Simulation summary

Ni substituting for Mo at the (112)[1-10] symmetric tilt grain boundary in C11b MoSi2, 1.22 solute atoms per nm² by PBEsol (remark: not checked against measurements) -> segregation energy at the most favorable site relative to the corresponding bulk MoSi<sub>2</sub> site, negative if segregating -0.62 eV